First-principles data

BiMnO3 in P21/c | r2SCAN+U | ΔEf: -1.67 eV atom⁻¹
MoGaSb in P4/nmm | r²SCAN | cell volume per atom: 17.8 Å^3/atom
ThMn2Fe2Si4 in P4mm | r²SCAN | maximum magnetic moment on an individual atom: 2.33 μ_B | spontaneous magnetization: 0.00 T | spin polarization ratio at the Fermi energy (absolute value): 0.0 % | E(lowest non-FM order) − E(FM): -6.2 meV per magnetic atom
CsUSbO6 in Imma | PBEsol, at 300 K with vibrations | vibrationally corrected PBEsol equilibrium volume at 300 K: 17.48 Å^3/atom